LDA predicts that a nitrate of potash phase IV(010) slab in #62 (10.6-Å-thick slab) has a surface energy of 0.35 J/m2. GGA-PBEsol predicts that GeSiO4 in #20 (remark: doubtful: it includes the strain energy of another functional's geometry) has a formation energy from the elements of -2.27 eV/atom. r²SCAN predicts that the (11-20) surface of Zr2CN in R-3m (4.9 Å film) has a density of electronic states g(E) within roughly 0.2 eV on either side of the Fermi level of 0.351 states/eV per atom. revPBE gives the (0001) surface of HfZr3 in P63/mmc (7.6 Å film) a density of electronic states g(E) within roughly 0.2 eV on either side of the Fermi level of 1.617 states/eV per atom. GGA-PBE predicts that an isolated sheet of GaCrS2Br2 in #25 (1L) (remark: doubtful) has an ionization potential of 6.10 eV. r²SCAN gives a CuNiCo(110) slab in #107 (7.1-Å-thick slab) a magnetic moment per atom of 0.85 Bohr magnetons per atom. GGA-PBE predicts that brownmillerite Sr2In2O5 in Ima2 has a computed energy gap of 0.98 eV. GGA-PBE predicts that a GST-225(010) slab in #8 (6.0-Å-thick slab) has an ionization potential of 4.38 eV. GGA-PBE predicts that neutral In on the As site (next to 4 Al) in Al3InAs4 in #38 (32-site supercell) has a mean outward displacement of first-shell atoms from the defect site of 0.164 Å and a largest atomic shift in the host crystal of 0.246 Å. LDA predicts that GaAuTe2 in #156 has a lowest q = 0 optical phonon frequency ν_opt (minus sign if imaginary) of 26.01 cm-1. SCAN gives Pd2Si in P-62m a density of electronic states g(E) within roughly 0.4 eV on either side of the Fermi level of 0.204 states/eV per atom. GGA-PBE gives the (11-20) surface of Cd2Mn3Te5 in R3m (4.5 Å film) (remark: not the ground state) a magnetic moment per atom of 1.50 Bohr magnetons per atom. GGA-PBEsol gives GaAlZnSe4 in #82 a cell volume per atom of 23.6 Å³/atom. GGA-PBE predicts that a SnGe2SeTe2(11-20) slab in #156 (8.4-Å-thick slab) has a computed direct band gap of 0.773 eV. HSE predicts that trigonal GST-124 has a computed energy gap of 0.48 eV. revPBE predicts that a ZnCdS2(11-20) slab in #156 (5.9-Å-thick slab) has an electron affinity of 3.64 eV.